When HfO2, tetragonal, S.G. P42/nmc, 6.25% of cation sites occupied by Ce (epitaxial constraint: polar phase (111), biaxial strain -3%, orientation of lowest energy for this phase, 1 SQS, Hf30Ce2O64) is calculated with r²SCAN (remark: the same calculation in r2SCAN+rVV10 missed its lab check; the tetragonal cell is distorted, and is tetragonal only on average), the ΔE relative to the polar Pca2_1 film is -34.5 meV per formula unit.